DFT results

Calculations on P substituting for In near the interface of Al₂O₃ with In-terminated InP(001) (interface 1, upper (001) surface of InP, cation-terminated, adjoining Al₂O₃: site 0.4 Å within InP, bonded to 3 O + 2 P) with TASK (remark: one site in one model; a metastable level in HSE06; a charge may be bound only by the small cell; the same calculation in HSE06 missed its lab check) yield a defect transition level (+1/0) above E_V of InP of 0.56 eV and a defect transition level (0/-1) above E_V of InP of 1.47 eV.